r2SCAN+rVV10 gives SiMe3F adsorbed on α-quartz SiO2(0001) with 9.7 geminal silanols per nm² (coverage 0.70 per nm², intact) a deformation energy of the surface of 0.04 eV, an adsorbate contribution to the deformation energy of 0.01 eV, an interaction energy (E_int) of the distorted fragments, adsorbate and surface of -0.54 eV and a ΔEc,nl on adsorption (nonlocal dispersion term) of -0.26 eV.